Calculated properties

* LaSbN2I2 (Pmm2), at 4 GPa: DFT (LDA) average volume per atom 24.0 Å³ per atom
* Sc7InN8 (C2/m): DFT-PBEsol (remark: doubtful: the gap is so narrow that the bands may be inverted) electron band mass 0.31 m_e
* V2Se5 (I4/mmm, No. 139), at 2 GPa: DFT-r2SCAN volume change -4.211 %
* HfTa2Nb2C5 (Cm): PET-OMAD-S (machine-learned potential) bulk modulus K 279 GPa
* ordered In0.25Ga0.25Al0.5N (P-42m, No. 111), (001) biaxial strain, ε∥ = +1%, ε⊥ = 0: PBE+D3 theoretical smallest direct gap 1.886 eV
* PtRuMn2P2 (Pmn2_1, No. 31): optB88-vdW (remark: doubtful: it includes the strain energy of another functional's geometry) enthalpy of formation -0.35 eV atom⁻¹
* NbZrN2 (P4/mmm, No. 123), uniaxial strain ∥ [100]: +1.5%: PET-MAD-S 1.6 (machine-learned potential) average volume per atom 11.5 Å³ per atom
* tetragonal hafnium oxide, ε_biax = +1.5% in the (001) plane: HSE06@PBE theoretical E_gap 6.30 eV [measured: unstrained HfO2 (phase not stated): band gap = 5.8 eV (approximate)]
* SnGaFe6 (P-6m2, No. 187), AFM stacking of FM (0001) layers: DFT-PBEsol total magnetic moment per atom 0.05 μB per atom
* Hf3NbSe2Te6 (P3m1, No. 156): rev-vdW-DF2 enthalpy of formation -0.71 eV atom⁻¹
* Al2Pt3Co3 (Fmmm, No. 69), lattice parameters set to Co3Au3Al2 values: DFT-PBEsol theoretical E_gap 0.00 eV
* SnGeSe2 (R-3m), +1.5% biaxial strain in the (11-20) plane: DFT-PBE E_strained − E_unstrained 3.538 meV/atom, mean in-plane stress σ∥ (positive = tensile) 1.561 GPa